Simulation summary

crystal & space group & system & functional & remark & result \\
\hline
PdPtCoCu & Pmmm & - & PET-OMat-S (machine-learned potential) & - & bulk modulus B_0 161 GPa \\
CrLiS2 & C2/m & - & optB88-vdW & doubtful: it includes the strain energy of another functional's geometry & formation energy from the elements -1.2 eV per atom \\
CuFe2Zr3 & Cmmm & (001)-plane biaxial strain: +1% & PBEsol & - & volume per atom 16 A^3/atom \\
Au3Cu2Ge & Cmmm & - & HSE06 & doubtful: it relaxed to a cell whose proportions differ from the given one's by over 8% & near-Fermi-level density of states (DOS, window half-width ≈ 0.2 eV) 0.231 states/eV per atom \\
Pt3AgCa2 & R-3m & - & LDA & - & formation energy from the elements -0.8 eV per atom \\
NbPt3 & Pmmn & +1% biaxial strain in the (001) plane, other dimensions held & r2SCAN & - & near-Fermi-level density of states (DOS, window half-width ≈ 0.2 eV) 0.565 states/eV per atom; elastic strain energy 5.743 meV/atom; average in-plane stress (tensile positive) 5.833 GPa \\
NiCo3Nb2Si6 & R3m & - & mBEEF & - & near-Fermi-level density of states (DOS, window half-width ≈ 0.4 eV) 0.356 states/eV per atom \\
AlNi2Co & P4/mmm & - & MS-B86bl & - & formation energy from the elements -0.4 eV per atom \\
YZn2Ga & Cmcm & - & mBEEF & - & computed E_gap 0.0 eV \\
C3H10Cl2N2O4 & P-1 & - & DD-RSH-CAM & - & computed minimum direct band gap 10.55 eV \\
LiNi4Hf & F-43m & - & AM05 & - & volume per atom 12 A^3/atom \\
AlAgY & P-62m & - & r2SCAN & - & bulk modulus B_0 84 GPa \\
NiCu4 & I4/mmm & - & MS0 & doubtful: it includes the strain energy of another functional's geometry & formation energy from the elements 0.0 eV per atom \\
NbAg2LiSe4 & P-42m & - & PET-OMat-S (machine-learned potential) & - & single-crystal elastic constant C44 4.91 GPa; Voigt-Reuss-Hill Poisson ratio ν_VRH 0.257 \\
AlFeNaH6 & P312 & (0001)-plane biaxial strain: +0.75% & WC & - & computed minimum direct band gap 1.005 eV \\
CrW2ZrN2 & P4mm & - & MACE-MPA-0 (machine-learned potential) & - & softest optical mode frequency at q = 0 (negative if unstable) 72.34 cm-1 \\
BeZnSnGeP4 & Ama2 & - & PBEsol+D3 & doubtful: it includes the strain energy of another functional's geometry & ΔE vs. I-4 order 29.22 meV/atom \\
LaCoGe2 & Cmcm & - & r2SCAN & - & computed E_gap 0.0 eV \\
Sn2InAu2Ag & P-4m2 & - & r2SCAN & - & volume per atom 23 A^3/atom \\
CsZnInCl6 & P312 & - & PBEsol+D3 & doubtful & reciprocal of the direction-averaged inverse hole effective mass 2.865 m₀ \\
C7H7NO3Te & P-1 & - & r2SCAN+D3(BJ) & - & volume per atom 11 A^3/atom \\
LaRuIrAsP & Imm2 & - & MS0 & doubtful: it includes the strain energy of another functional's geometry & ΔE vs. C2221 order -4.783 meV/atom \\
FeCsSb & P4/nmm & - & mBEEF & - & magnetization M 0.0 μ_B/atom \\
LaAuS2 & Pnnm & - & r2SCAN & - & average electron effective mass 0.39 m₀ \\